DFT results

1. FeP3O11 (space group C2/c), (010) surface, ending in O (out of PO3) over 2 O, 2 O (out of PO3), 2 P, half a plane of O, 2 O, PO (out of PO3), 2 O, 2 Fe, 2 O, 2 O, PO2 (out of PO3) and 2 P: r²SCAN+U filled surface states above valence top 1.49 eV, tensile surface stress averaged over directions -0.2 N/m
2. hexagonal boron nitride, beryllium-vacancy pair (Be_B–V_N): HSE metastable transition level above valence band (+2/+1) 0.26 eV, metastable transition level below conduction band (+2/+1) 5.29 eV
3. RuSb (space group Pnma), (001) surface, ending in Sb over Ru: r²SCAN outer atoms move out from slab middle (Sb) -0.10 Å
4. monoclinic strontium phosphide (SrP2) (space group P21/c), (001) face, terminated by half a layer of Sr, with P beneath: r²SCAN outer atoms move out from slab middle (Sr) -0.56 Å